Calculated properties

C3 Mo2 W1 (P$\bar{6}$2m, No. 189), neutral boron at an interstitial site (B$_\text{i}$), 36-site supercell by r2SCAN+SOC → density of states within about 0.4 eV of the Fermi level 0.152 states/eV per atom
C2 Hf3 N3 Ti2 (Imm2, No. 44), neutral missing titanium atom (v$_\text{Ti}$) (next to 4 C and 2 N), 50-atom supercell, elemental reference states by optB88-vdW (remark: doubtful: it includes the strain energy of another functional's geometry) → formation energy 5.01 eV
C1 N3 Nb3 Ti1(11$\bar{2}$0) slab (R3m, No. 160), 4.6 Å thin film by HSE03 → density of states within about 0.2 eV of the Fermi level 0.487 states/eV per atom
ordered W$_{0.5}$Mo$_{0.5}$Al (P4mm, No. 99) by PET-OMAD-S (machine-learned potential) (remark: without LO-TO splitting) → highest zone-center phonon 358 cm-1
Pt9Sn2Bi (P4/mmm), neutral Bi-on-Pt antisite (site 4 of 4), 24-atom cell, from the pure elements by PET-OMat-S (machine-learned potential) → formation energy 1.67 eV
Cr1 W1(001) slab (Imma, No. 74), 8.5 Å thin film by PET-OMat-S (machine-learned potential) → surface energy 3.12 J/m2
H1 N1 Sr1(110) slab (Cmcm, No. 63), 12.0 Å thin film by r2SCAN meta-GGA → ionization potential 2.94 eV
Ag3 As2 O8 Sc1 (C2/m, No. 12) by vdW-DF3-opt1 → calculated widest gap near the Fermi level 1.025 eV, calculated gap between filled and empty levels 1.025 eV
Pt5Se9Te (P3m1), neutral Se vacancy (site 2 of 9), 60-atom cell by HSE12 → density of states within about 0.4 eV of the Fermi level 0.149 states/eV per atom
NaCl-type GaTe(110) slab, 10.2 Å thin film by TASK → density of states within about 0.2 eV of the Fermi level 0.346 states/eV per atom
Au1 N2 Sb1 Ti4 (P$\bar{6}$m2, No. 187), tin-for-antimony substitution (Sn$_\text{Sb}$), 1 in every 4 substituted by vdW-DF2 (remark: doubtful: it includes the strain energy of another functional's geometry) → substitution energy -0.24 eV
Ir12NiRu3 (Immm) by r2SCAN meta-GGA → density of states within about 0.4 eV of the Fermi level 0.965 states/eV per atom, energy of mixing from Ir3Ni and Ir3Ru in the I4/mmm structure 4.753 meV/atom
Mg5 Zn1 (P4/mmm, No. 123), neutral missing magnesium atom (v$_\text{Mg}$) (site 2 of 3), Zn-rich limit, 54-atom supercell by DFT-LDA (remark: doubtful: it includes the strain energy of another functional's geometry) → formation energy 0.96 eV
CsC (Pnma), (010) surface, 7.4 Å film by HSE06 hybrid DFT (remark: doubtful: the cells may differ in a second way, such as a distortion that only some of them made, so their differences needn't come from the stated change) → electron affinity 0.64 eV
Ta2Fe3Sn (P63/mmc) by r2SCAN+rVV10 → density of states within about 0.4 eV of the Fermi level 0.768 states/eV per atom, spin polarisation near the Fermi level 42.05 %, largest spin moment on one atom 2.381 μB
Hf5 N2 Zr2 (C2/m, No. 12), boron-for-nitrogen substitution (B$_\text{N}$), 1 in every 8 substituted by r2SCAN meta-GGA (remark: doubtful: two programs disagree under PBEsol) → substitution energy 3.04 eV
Cd4ZnS3Se2 (Cm), (010) surface, 6.2 Å film by HSE06 hybrid DFT → calculated band gap 2.64 eV
Li2 Mn1 O6 Te1 (C2, No. 5) by HSE06 hybrid DFT → calculated band gap 3.89 eV
Pd1 Rh3(110) slab (P4/mmm, No. 123), 7.6 Å thin film by BLYP → work function 4.86 eV
O8 Pb2 Ti3(110) slab (C2/m, No. 12), 10.6 Å thin film by HSE06 hybrid DFT → mean distance to the nearest neighbour 1.928 Å, distance between the film's outermost nuclei 8.707 Å, shortest distance between two atoms 1.725 Å
Mg2TiAu3 (P4/mmm), (101) surface, 12.1 Å film by r2SCAN meta-GGA → work function 3.97 eV
ordered Ge$_{0.375}$Si$_{0.625}$ (P2/m, No. 10), phosphorus-for-silicon substitution (P$_\text{Si}$) (site 3 of 5), 1 in every 20 substituted by r2SCAN meta-GGA → lattice constant a 6.769 Å, lattice constant b 3.897 Å, lattice constant c 12.89 Å, mean distance from the doped site to its 4 nearest neighbours 2.398 Å, change in volume per atom -0.472 %
Ca2FeMoO6 (P21/c), (010) surface, 5.5 Å film by DFT (PBEsol) → electron affinity 3.19 eV
C1 Co3 Cu1 La1 (P6/mmm, No. 191) by HISS → density of states within about 0.4 eV of the Fermi level 0.312 states/eV per atom